According to DFT-HSE06, a B-for-Al substitution (BAl) in aluminum nitride (charge +1, spin 1/2, about Cs symmetry, nucleus: Al with 4 N at 1.88 to 1.90 Å, 4.62 Å from the atom with the most spin, mean of 2 alike) has a ²⁷Al quadrupolar coupling constant of 1.36 MHz, an EFG asymmetry parameter η of 0.68, an integrated spin magnetization in the atom's Voronoi volume of 0.003 electrons, an atomic p spin population ρ$_{p}$ (PAW sphere) of 0.002 electrons and a d-orbital spin population in the atom's PAW sphere of 0.001 electrons. According to PBEsol on HSE06 geometries, interstitial O in α-Al2O3 (R-3c) (charge -1, spin 1/2, about C2 symmetry, nucleus: Al with 6 O at 1.84 to 2.06 Å, 1.84 Å from the atom with the most spin, mean of 2 alike) (remark: this charge is never the stable one) has a ²⁷Al quadrupolar coupling constant of -8.00 MHz and an integrated spin magnetization in the atom's Voronoi volume of -0.004 electrons. According to r2SCAN on HSE06 geometries, an Al-for-Hf substitution (AlHf) in hafnia (Pca2$_{1}$) (charge +1, spin 1, about C1 symmetry, nucleus: Al with 6 O at 1.92 to 2.02 Å, part of the defect, 1.96 Å from the atom with the most spin) (remark: a lower, rearranged state exists; the electron may be partly the host's own) has a ²⁷Al quadrupolar coupling constant of 5.91 MHz and an integrated spin magnetization in the atom's Voronoi volume of -0.015 electrons. According to r2SCAN on HSE06 geometries, the Al–Zn complex (AlGa–ZnGa) in IGZO (P2/m) (Ga and Zn ordered in rows, charge 0, spin 1/2, about Cs symmetry, nucleus: Al with 5 O at 1.81 to 1.93 Å, part of the defect, 1.84 Å from the atom with the most spin) has a ²⁷Al quadrupolar coupling constant of 4.10 MHz and an integrated spin magnetization in the atom's Voronoi volume of -0.010 electrons.